1. MoO$_2$I(a) → MoO$_2$(a) + I(a) on the Mo(110) facet: harmonic transition-state theory on r2SCAN+rVV10//rev-vdW-DF2 (remark: the same calculation in rev-vdW-DF2 missed its lab check on barriers) log10 k$_b$ (s⁻¹ per site, unit coverages) at 300 °C 9.5